Simulation summary

r²SCAN run on AgCdGaTe2Se [Cc] finished: energy of mixing ΔE_mix (reference states: AgCdGaTe3 and AgCdGaSe3, both in space group Cc) = -2.153 meV atom⁻¹